- Cu₂S₂SiTe₂Zn [Fmm2, no. 42]: r²SCAN density 5.09 g/cm³, energy above competing phases 81 meV/atom, cohesive energy 3.43 eV/atom
- calcium tin telluride CaSn₄Te₅ [R3̄m, no. 166]: r²SCAN+rVV10 volume 32 Å³/atom
- calcium magnesium copper arsenide Ca₂Mg₂CuAs₃ [P6₃/mmc, no. 194]: r²SCAN+rVV10 density 4.00 g/cm³, energy above competing phases 10 meV/atom, cohesive energy 3.73 eV/atom
- tungsten boride W₃B [Cmcm, no. 63], (011) slab: r²SCAN work function 4.7 eV
- GaPSZn [R3m, no. 160]: HSE06 theoretical least direct gap 2.77 eV, density 4.06 g/cm³, energy above competing phases 28 meV/atom
- strontium zinc oxide SrZn₂O₃ [Cmc2₁, no. 36]: HSEsol theoretical band gap 3.3 eV
- strontium zinc oxide SrZnO₂ [Pnma, no. 62]: r²SCAN electronic permittivity by r2SCAN 3.89
- parawollastonite (CaSiO3) [P21/c]: HSE06 theoretical band gap 6.7 eV
- vanadium gallium carbide V₅GaC₂ [Immm, no. 71], (103) slab: r²SCAN+rVV10 work function 5.0 eV
- barium hafnium sulfide BaHfS₃ [Pnma, no. 62]: r²SCAN+rVV10 volume 24 Å³/atom
- CdInPS [R3m, no. 160]: HSE06+D3 theoretical band gap 1.7 eV
- ScAg₂In₄ intermetallic [P4/mmm, no. 123], element: Ag, at: R: r²SCAN, harmonic root-mean-square displacement of Ag along one axis at 0 K by r2SCAN 0.0455 Å, root-mean-square displacement of Ag along one axis at 298 K by r2SCAN 0.120 Å
- Ba5Bi2O2 [Cc], (100) surface: r²SCAN (remark: may be polar) surface energy 0.4 J/m2
- Cd₄SeTe₃ [I4̄2m, no. 121]: r²SCAN+rVV10 energy of formation -0.6 eV/atom
- C₃N₆Sm₂ [C2/m, no. 12]: r²SCAN bulk modulus 104 GPa
- Cu₄GeS₄ [P2₁/c, no. 14]: r²SCAN bulk modulus 76 GPa
- strontium palladium arsenide Sr₄Pd₅As₃ [P6̄m2, no. 187], (112̄8) slab: r²SCAN work function 3.6 eV
- BaErAgS3 [C2/m]: r²SCANh density 5.77 g/cm³, energy above competing phases 9 meV/atom
- calcium niobium oxide CaNbO₄ [P2₁/c, no. 14], (112̄) slab: r²SCAN surface energy 0.9 J/m2
- N₂SiY₃ [P6₃/mmc, no. 194]: r²SCAN net moment 0.0 μB/atom
- Heusler FeRu₂Si: r²SCAN, from the optical spectrum plasma energy of the free electrons 4.65 eV
- rutile O₂Pb: Boltzmann equation in r²SCAN (remark: without scattering by electrons) ratio of the best direction's lattice thermal conductivity to the worst's at 300 K by the Boltzmann equation in r2SCAN 1.24, lattice thermal conductivity in its worst direction at 300 K by the Boltzmann equation in r2SCAN 11.78 W/(m K), mean lattice thermal conductivity in r2SCAN at 300 K 12.74 W/(m K)
- Sr₂InAl₃ intermetallic [Cm, no. 8]: r²SCAN spin polarisation of the current, negative for the minority spin 0.00 %, lowest plasma frequency of any direction 1.93 eV, highest plasma frequency of any direction 3.09 eV, resistivity times mean free path 49.1 10⁻¹⁶ Ω m², resistivity times mean free path, along the best axis 34.1 10⁻¹⁶ Ω m², resistivity times mean free path, along the worst axis 75.1 10⁻¹⁶ Ω m²
- beta-MoB2 [R-3m]: r²SCAN ratio of the second-greatest to the greatest of the three principal plasma energies 0.75, share of sunlight that a flat surface absorbs 43 %, transmittance of daylight through a film 10 nm thick 28 %, plasmonic quality −ε1/ε2 at 633 nm 0.03, reflectance at 633 nm 49 %, contrast of the reflectance between polarisations at 633 nm 19 points